Calculated properties

| Compound | Space group | Theory | Electron effective mass [m_e] | expt. |
|---|---|---|---|---|
| bixbyite-type chromia | - | r²SCAN+U | 2.17 | - |
| CdGe$_{2}$O$_{5}$ | No. 2 | r2SCAN | 0.27 | - |
| ScSeBr | No. 11 | r2SCAN | 1.56 | - |
| PbCdI4 | No. 10 | r2SCAN | 0.59 | - |
| BaMgSnS$_{4}$ | No. 82 | r2SCAN | 0.80 | - |
| TlSe-type thallium indium diselenide | - | r²SCAN+rVV10 | 0.43 | - |
| LiCrS$_{2}$ | No. 141 | r²SCAN+rVV10 | 0.40 | - |
| Hf$_{2}$N$_{2}$S | No. 164 | r2SCAN | 0.45 | - |
| Sr(N3)2 | Fddd | r2SCAN | 0.85 | - |
| Na$_{3}$BN$_{2}$ | No. 139 | r2SCAN | 0.44 | - |
| indium selenide bromide | No. 160 | r²SCAN+rVV10 | 0.45 | - |
| LiAl$_{7}$Si$_{2}$N$_{10}$ | No. 29 | r2SCAN | 0.50 | - |
| LuBeAlC$_{2}$ | No. 156 | r²SCAN+rVV10 | 0.40 | - |
| BaCuSbSe$_{3}$ | No. 11 | r2SCAN | 0.30 | - |
| HfSeS$_{2}$ | No. 2 | r2SCAN | 0.23 | - |
| CuCrO2 | Pnma | r²SCAN+U | 2.12 | - |
| Zr2N2ICl | C2/m | r²SCAN+rVV10 | 0.79 | - |
| ordered CrSe$_{0.5}$S$_{0.5}$ | No. 5 | r2SCAN | 0.44 | - |
| CuTeSeCl | No. 14 | r²SCAN+rVV10 | 1.02 | - |
| BiSbSe$_{2}$Br$_{2}$ | No. 156 | r²SCAN+rVV10 | 0.41 | - |
| cesium bromodiiodide | No. 62 | r²SCAN+rVV10 | 2.30 | - |
| WSi$_{2}$N$_{4}$ | No. 160 | r2SCAN | 0.51 | - |
| lanthanum indate | No. 161 | r2SCAN | 0.48 | - |
| beta-arsenic telluride | - | r2SCAN | 0.08 | As2Te3 (C2/m): electron mass = 0.36 m_e (300 K) |